When K4YSb3Te8 in P4332, no. 212 is calculated with r2SCAN+rVV10, the bulk modulus is 33 GPa.
When CdS2 in P21/c, no. 14 is calculated with r2SCAN+rVV10, the shear modulus is 25 GPa and the Young's modulus is 68 GPa.
When Ag3F2 in P63/mmc, no. 194 is calculated with r2SCAN+rVV10, the bulk modulus is 97 GPa.
When ordered Cs0.5Na0.5Ca3GeAs in P2/m, no. 10 is calculated with DFT (r2SCAN), the bulk modulus is 23 GPa.
When AgMg2GaSe4 in Pmn21, no. 31 is calculated with hybrid DFT (HSE06), the calculated band gap is 2.56 eV.
When Ce7Y2Pt2Pa2O24 in Cm, no. 8 is calculated with DFT (r2SCAN), the energy of formation is -3.44 eV per atom.
When K2Pd3HfSe6 in R-3m, no. 166 (start: r²SCAN) is calculated with GW (G₀W₀@r2SCAN), the calculated band gap is 1.35 eV.
We ran hybrid DFT (HSE06) on Ba3Pb2(BO3)3Br in C2221, no. 20 and found that its calculated band gap is 4.21 eV.
When Pr3Nd2Ge3 in P63/mcm is calculated with DFT (r2SCAN), the volume is 28.9 Å³ per atom.
When a Cl-for-S substitution in Cs2MgP2S6 in P21/c, no. 14 is calculated with the study of a defect in HSE06 (with r2SCAN+rVV10's lattice and size correction), the dopant donor level below the conduction-band bottom, by HSE06 is 2.45 eV, the defect's acceptor level by HSE06, above the valence-band top is 1.79 eV and the defect's deepest level by HSE06, from the nearer band edge is 1.79 eV.
We ran DFT (r2SCAN) on NaMn5Ir4As in P4/nmm, no. 129 and found that its elongation of the equilibrium shape is 1, its flatness of the equilibrium shape is 6.97, its share of the equilibrium shape on its main form of face is 79 %, its mean surface energy of the equilibrium shape is 0.61 J/m², its formation energy of a 5 nm particle is -0.256 eV per atom and its sphericity of the equilibrium shape is 0.53.
We ran DFT (r2SCAN) on La2Ir3Al9 in Cmcm, no. 63 and found that its net moment is 0.00 μB per atom.
When the (10-12) surface of manganese monogermanide (MnGe) in P63/mmc, no. 194 is calculated with DFT (r2SCAN), the surface energy is 1.26 J/m².
When Ir5Ge2B in I4/mcm, no. 140 is calculated with DFT (r2SCAN), the net moment is 0.00 μB per atom.
When Mg6CdMnGa8Al8O32 in P1, no. 1 is calculated with PBE0, the volume is 9.8 Å³ per atom.
When ThAl4C4(01-11) surface in P-3m1, no. 164 is calculated with DFT (r2SCAN), the surface energy is 1.25 J/m².